First-principles data

At the B3LYP-D4/C-PCM level, the intermediate in the aqueous cleavage of the Si-Si bond of Si(AsH2)(SiH3)(OH)-SiH3 (a cluster model of silicon with arsenic) by HF (3 further explicit waters, etchant at 1 mol/L, associative path; at this point: adduct) shows a Si-Si distance (bond to the leaving group) of 2.350 Å, a Si-F distance (new bond) of 1.781 Å and an angle between the new bond and the bond to the leaving group of 93 degrees.